[optB88-vdW] LiAgBe₂P₂ [#99] (remark: doubtful: it includes the strain energy of another functional's geometry): energy of mixing ΔE_mix (reference states: LiBeP and AgBeP, both in space group P4/nmm) = -2.860 meV/atom